DFT results

According to r2SCAN meta-GGA, Sc2ZrAl5 (I4/mmm) has a lattice constant a of 4.105 Å, a lattice constant c of 17.19 Å, a density of 3.625 g/cm³, a mean distance to the nearest neighbour of 2.864 Å and a shortest distance between two atoms of 2.851 Å. According to BEEF-vdW, a neutral Sn-site vacancy (3-fold site) in Sn₂CdPbS₄ (Pm) (cell size N_atoms = 32) has a computed widest gap near the Fermi level of 0.441 eV and a computed gap between filled and empty levels of 0.441 eV. At the r²SCAN+SOC level, Cu-site Pd (site 1 of 3) in Cu₃NiZr₂Si₄ (P4̄m2) (1/12 substitution) shows a density of states within about 0.4 eV of the Fermi level of 0.268 states/eV per atom. At the v2-sregTM level, S-site Cl (next to 2 Ta and 1 V) in VMoTa₂S₈ (Pmm2) (doped with 6.25% chlorine) shows a density of states within about 0.4 eV of the Fermi level of 0.434 states/eV per atom, a spin polarisation near the Fermi level of -8.68 %, a net spin moment of the cell of 2.382 μB and a largest spin moment on one atom of 1.036 μB.